When a neutral N vacancy in Sc2(CN2)3 in R-3c (N-rich) is calculated with DFT (r2SCAN), the formation energy before relaxation is 4.04 eV and the total moment difference (final − initial) is 1 μB.
When a neutral La vacancy in La3Ir in Pnma (site 8d at 0.16 0.07 0.68, La-rich) is calculated with DFT (r2SCAN), the formation energy before relaxation is 2.53 eV and the total moment difference (final − initial) is -2.5 μB.
When a neutral O vacancy in Al11O15N in P1 (site 1a at 0.04 0.49 0.23, O-rich) is calculated with DFT (r2SCAN), the formation energy before relaxation is 7.17 eV and the total moment difference (final − initial) is 0.0 μB.
When a neutral S vacancy in Nb4VS8 in P63/mmc (site 4f at 1/3 2/3 0.12, S-rich) is calculated with DFT (r2SCAN), the formation energy before relaxation is 3.53 eV and the total moment difference (final − initial) is -0.7 μB.
When a neutral Mg vacancy in low-pressure Mg3BN3 (site 4f at 1/3 2/3 0.12, Mg-rich) is calculated with DFT (r2SCAN), the formation energy before relaxation is 6.84 eV and the total moment difference (final − initial) is 2 μB.
We ran DFT (r2SCAN) on a neutral Ca vacancy in double perovskite Ca3TeO6 (site 2a at 0 0 0, Ca-rich) and found that its formation energy before relaxation is 11.12 eV.
When a neutral Zr vacancy in Zr6Cu7Zn16 in Fm-3m (Zr-rich) is calculated with DFT (r2SCAN), the formation energy before relaxation is 2.84 eV and the total moment difference (final − initial) is 0.0 μB.
We ran DFT (r2SCAN) on a neutral Cu vacancy in LuCuO3 in Pnma (Cu-rich) and found that its formation energy before relaxation is 5.00 eV and its total moment difference (final − initial) is 2.9 μB.
When a neutral Ti vacancy in Ti2In5 in P4/mbm (Ti-rich) is calculated with DFT (r2SCAN), the formation energy before relaxation is 1.53 eV and the total moment difference (final − initial) is 1.4 μB.
When a neutral Mn vacancy in Mn2Ga5 in P4/mbm (Mn-rich) is calculated with DFT (r2SCAN), the formation energy before relaxation is 1.02 eV and the total moment difference (final − initial) is -2.2 μB.
We ran DFT (r2SCAN) on a neutral As vacancy in TiRhAs in Pnma (As-rich) and found that its formation energy before relaxation is 4.14 eV and its total moment difference (final − initial) is 0.0 μB.
We ran DFT (r2SCAN) on a neutral Al vacancy in NdNiAl4 in Cmcm (site 4a at 0 0 0, Al-rich) and found that its formation energy before relaxation is 1.56 eV and its change in total magnetic moment excluding 4f moments is 0.0 μB.